formula	symmetry	system	theory	remark	result
Nb2VMo5	I4/mmm	-	DFT-LDA	-	density of states within about 0.4 eV of the Fermi energy 0.622 states/eV per atom
GaMn2Ta	P4/mmm	-	GGA-PBEsol	-	density of states within about 0.4 eV of the Fermi energy 0.706 states/eV per atom; DOS spin polarization near EF -59.23 %; maximum spin magnetic moment on a single atom 1.240 Bohr magnetons
Ni5Pd5Pt2Fe4	Cm	Ni-site Li (site 3 of 3), Li doping level: 10%	GGA-PBEsol	-	density of states within about 0.4 eV of the Fermi energy 0.913 states/eV per atom; DOS spin polarization near EF -56.55 %; net μ_spin per cell 36.06 Bohr magnetons; maximum spin magnetic moment on a single atom 3.169 Bohr magnetons
Ir3Ba2O8	C2/m	O-site F (site 2 of 3), site fraction 1/16	GGA-PBEsol	doubtful: the average over energy may be far from the value at the Fermi level itself, and can even change the other way	density of states within about 0.4 eV of the Fermi energy 0.409 states/eV per atom
AlAu4Ba2Ge3	P-4m2	neutral interstitial Ba, 30-atom simulation cell	r²SCAN	-	density of states within about 0.4 eV of the Fermi energy 0.409 states/eV per atom
Sn4Ge3Si5	Pmm2	neutral Ge-on-Sn antisite (site 2 of 4), 24-atom simulation cell	GGA-PBEsol	-	density of states within about 0.4 eV of the Fermi energy 0.107 states/eV per atom
In3Zn8La3	C2/m	In-site Ga (8-fold site), site fraction 1/6	r2SCAN+SOC	-	density of states within about 0.4 eV of the Fermi energy 0.480 states/eV per atom
Pd9Y2La	P4/mmm	-	vdW-DF3-opt1	-	density of states within about 0.4 eV of the Fermi energy 0.509 states/eV per atom
SrAg6Zn6	C2/m	neutral Zn vacancy (site 1 of 2), 26-atom cell	AM05	-	density of states within about 0.4 eV of the Fermi energy 0.331 states/eV per atom
Al6GaP3As4	P-1	neutral P vacancy defect (site 2 of 2), 28-atom simulation cell	OFR2	-	density of states within about 0.4 eV of the Fermi energy 0.212 states/eV per atom
1T-zirconium ditelluride	P-3m1	Zr-site Ta, site fraction 1/9	rev-vdW-DF2	-	density of states within about 0.4 eV of the Fermi energy 0.399 states/eV per atom
Co2YBaO5	P4/mmm	-	r²SCAN	-	density of states within about 0.4 eV of the Fermi energy 0.555 states/eV per atom; DOS spin polarization near EF -68.75 %; maximum spin magnetic moment on a single atom 2.453 Bohr magnetons
W3TaS7Se	Cm	-	SG4	-	density of states within about 0.4 eV of the Fermi energy 0.270 states/eV per atom
IrNb	Pmma	Nb-site Ru (site 2 of 2), site fraction 1/12	GGA-PBEsol	-	density of states within about 0.4 eV of the Fermi energy 0.784 states/eV per atom
RhPd3Te6	R3	-	r²SCAN	doubtful	density of states within about 0.4 eV of the Fermi energy 0.464 states/eV per atom
Zn4Au4ScYSr2	C2/m	-	r²SCAN	-	density of states within about 0.4 eV of the Fermi energy 0.645 states/eV per atom; GH 19.74 GPa; Young's modulus E in the Hill approximation 53.90 GPa; highest Gamma-point phonon wavenumber of the calculated cell 200.6 cm^-1; energy relative to the composition-weighted average of SrYAu2Zn2 and SrScAu2Zn2 in their P-3m1 forms 6.915 meV atom⁻¹; Poisson's ratio from the Hill-averaged bulk and shear moduli 0.366
Al4RhMg2Ge2	C2/m	neutral interstitial Rh, 36-atom simulation cell	GGA-PBEsol	-	density of states within about 0.4 eV of the Fermi energy 0.227 states/eV per atom
SnAg2	P-62m	Ag-site Cd (13-fold site), site fraction 1/18	HSE	-	density of states within about 0.4 eV of the Fermi energy 0.269 states/eV per atom
Ti8CN4	R-3m	neutral N vacancy defect (site 1 of 2), 26-atom simulation cell	HSEsol	-	density of states within about 0.4 eV of the Fermi energy 0.454 states/eV per atom
IrAu2Zn6	C2/m	-	SOGGA	-	density of states within about 0.4 eV of the Fermi energy 0.264 states/eV per atom
LiIn2BiSe2	I-4m2	-	DFT-LDA	doubtful	density of states within about 0.4 eV of the Fermi energy 0.130 states/eV per atom
Mo3ZrS7Te	P3m1	-	HSE06+D3(BJ)	-	density of states within about 0.4 eV of the Fermi energy 0.118 states/eV per atom
nickel carbide	R-3c	-	MS-B86bl	-	density of states within about 0.4 eV of the Fermi energy 0.610 states/eV per atom
AlCuTi6	P-6m2	neutral Al-on-Ti antisite (site 1 of 2), 24-atom simulation cell	HSE	-	density of states within about 0.4 eV of the Fermi energy 0.856 states/eV per atom